We ran r²SCAN on the (101) surface of NbNi [P4/mmm] (13.2 Å film) and found that its surface energy γ is 2.38 J m⁻².
We ran revTPSS on a neutral Te vacancy (site 1 of 4) in a sheet of Sb4SSeTe4 (20-atom cell, from the pure elements) (remark: doubtful: it includes the strain energy of another functional's geometry) and found that its E_form is 1.53 eV.
When Fe substituting for Ni in Nb3Ni [Pm-3n] (1 in 8) is calculated with rev-vdW-DF2 (remark: doubtful: it includes the strain energy of another functional's geometry), the substitution energy E_sub is 0.13 eV.
We ran SevenNet-0+D3(BJ) (machine-learned potential) on the (100) surface plane of K4H3F [No. 139] (11.0-Å-thick slab) and found that its surface energy γ is 0.24 J m⁻².